DFT results

optB86b-vdW on r2SCAN geometries predicts that Re on Co's site in CoSi2 (Fm-3m) (remark: not checked against measurements) has a Re impurity formation energy, referenced to bulk Re and bulk Co of 2.45 eV.